Computed values

crystal	space group	case	functional	result
L10 PtPd	P4/mmm	-	r²SCAN+D3(BJ)-ATM	density of states within about 0.2 eV of the Fermi energy 1.709 states/eV per atom; average Fermi velocity 3.464 10⁵ m/s
L12 Pt3Ti	-	-	DFT-PBEsol	density of states within about 0.2 eV of the Fermi energy 0.418 states/eV per atom; average Fermi velocity 2.608 10⁵ m/s
BiAlW(100) surface	I4mm	8.8-Å-thick slab	DFT-PBE	density of states within about 0.2 eV of the Fermi energy 0.562 states/eV per atom
tetrataenite (FeNi)	-	(110) surface, 7.0-Å-thick slab	DFT-PBE	density of states within about 0.2 eV of the Fermi energy 1.033 states/eV per atom; highest spin moment of any atom 2.927 μ_B
SrZrTe6	Amm2	-	DFT (LDA)	density of states within about 0.2 eV of the Fermi energy 0.392 states/eV per atom
In2Mg	-	(010)-oriented slab, t_film ≈ 9 Å, surface ∥ parent {001}_tet, Cd replacing the outermost In	DFT (r2SCAN)	density of states within about 0.2 eV of the Fermi energy 0.565 states/eV per atom
Sn4CuAu3(100) surface	C2/m	16.1-Å-thick slab	DFT-PBEsol	density of states within about 0.2 eV of the Fermi energy 0.442 states/eV per atom
L10 CuAu(110) surface	P4/mmm	16.0-Å-thick slab	DFT-PBEsol	density of states within about 0.2 eV of the Fermi energy 0.318 states/eV per atom
TaTiSi4	Amm2	-	DFT-PBE	density of states within about 0.2 eV of the Fermi energy 0.433 states/eV per atom
NiPtGe2(010) surface	Pmc2_1	17.9-Å-thick slab	DFT-PBEsol	density of states within about 0.2 eV of the Fermi energy 0.435 states/eV per atom
WNbSi4	Cmmm	-	DFT (r2SCAN)	density of states within about 0.2 eV of the Fermi energy 0.240 states/eV per atom
Ta3B2	-	(100) film, about 9 Å thick, with V for the outermost Ta	DFT-PBE	density of states within about 0.2 eV of the Fermi energy 0.644 states/eV per atom